CrMoN2 (P63/mmc)
functional: r2SCAN meta-GGA
volume: 9.5 Å³ per atom

triclinic C10H11ClN2OS (P-1)
functional: r2SCAN+rVV10
volume: 10.3 Å³ per atom

rhombohedral Ba-Cu-Zn compound Ba2Cu2Zn15 (R-3m)
functional: r2SCAN meta-GGA
volume: 17.2 Å³ per atom

RbMgFeF6 (Imma)
functional: r2SCAN+U
volume: 15.1 Å³ per atom